Computed values

Crystal	Space group	Case	Functional	Remark	Result
TeI	-	two-dimensional structure, strained +1.5% along both in-plane axes	DFT (r2SCAN)	-	calculated smallest direct gap 1.113 eV
Mg2WB6	P6/mmm	-1% biaxial strain in the (0001) plane	DFT (PBEsol)	-	perpendicular strain ε_⊥ along the (0001) normal 0.212 %
ZrHfCa₂O₆	P4/mmm, no. 123	-	DFT (r2SCAN)	-	volume per atom 14 Å³/atom
Ti	P6/mmm	-	PET-OMAD-S (machine-learned potential)	without LO-TO splitting	highest optical phonon frequency at Γ 204 cm⁻¹
GaIn₂AlO₆	R3, no. 146	-	DFT (PBEsol)	-	E_f -2.0 eV per atom
NaPO₃	R3̄c, no. 167	biaxial ε_∥ = -3%, (0001) plane	DFT (r2SCAN)	-	calculated smallest direct gap 4.639 eV
MoSe₂	-	two-dimensional structure	DFT (PBEsol)	-	lowest zone-centre optic mode frequency (negative when imaginary) 155.6 cm⁻¹
Pd₂Pt₂GeSi₃	Pm, no. 6	-	PET-MAD-S 1.6 (machine-learned potential)	-	VRH shear modulus G 66.48 GPa; E_VRH 174.4 GPa
cubic Na₂S	-	biaxial ε_∥ = -1.6%, (001) plane	DFT (r2SCAN)	-	strain energy 2.957 meV per atom; mean in-plane normal stress in the tension-positive convention -1.119 GPa
Ag₂Mg₃P₂S	P4/mmm, no. 123	-	AM05	-	volume per atom 18 Å³/atom
ordered Sn₀.₂₅Ge₀.₇₅	R3m, no. 160	under +3% shear between [0001] and [11̄00]	DFT (r2SCAN)	-	density of states within about 0.2 eV of the Fermi energy 0.037 states/eV per atom; strain energy 2.725 meV per atom; stress in shear 1.110 GPa
HfVCl8	P2	-	PET-OMat-S+D3(BJ) (machine-learned potential)	-	lowest zone-centre optic mode frequency (negative when imaginary) 41.36 cm⁻¹
Ti₂Nb₂CN₃	Cmmm, no. 65	-2.25% [001] uniaxial strain	DFT (PBE)	-	volume per atom 10 Å³/atom
ordered GaP₀.₅Sb₀.₅	P3m1, no. 156	in the unit cell of Al₂PSb	RPBE	-	density of states within about 0.2 eV of the Fermi energy 0.049 states/eV per atom
LiPd2Cd	Fm-3m	-	DFT (PBEsol)	without LO-TO splitting	highest optical phonon frequency at Γ 347 cm⁻¹
Ba3HfSn2O9	Cmmm	-	DFT (r2SCAN)	doubtful	harmonic mean of the directional hole effective masses 1.130 m₀
HfZrN2	Pmma	-	PET-MAD-S 1.6 (machine-learned potential)	-	energy per atom referenced to the C2/m atomic arrangement 3.468 meV per atom
GaN	P6̄m2, no. 187	-	PET-OMat-S (machine-learned potential)	-	energy relative to wurtzite 906.0 meV per atom
ReCdSr₂O₆	Fm3̄m, no. 225	-	DFT (r2SCAN)	-	net spin moment 0.1 μB/atom
TaLaO₄	I4̄m2, no. 119	in the unit cell of YTaO₄	GW (G0W0@PBEsol)	-	calculated bandgap 4.0 eV
ScInO₃	R3m, no. 160	-	MACE-MPA-0 (machine-learned potential)	-	E_f -2.6 eV per atom
Ge2SSe3	C2	-2.4% biaxial strain in the (001) plane	DFT (r2SCAN)	-	length of lattice vector a 8.119 Å; b lattice parameter 9.183 Å; cell length c 8.536 Å; D_calc 4.324 g/cm3; avg. NN distance r_NN 2.308 Å; minimum distance from Se to its nearest neighbors 2.358 Å
TaSi₅C₆	P3m1, no. 156	-	DFT (PBE)	-	D_calc 4.889 g/cm3; avg. NN distance r_NN 1.917 Å; length of lattice vector a 3.134 Å; cell length c 15.71 Å; mean bond length between the Ta site and its 4 nearest neighbours 2.075 Å
Ni₂CoRuSi₈	P4mm, no. 99	biaxial ε_∥ = +0.5%, (001) plane	DFT (PBE)	-	calculated bandgap 0.0 eV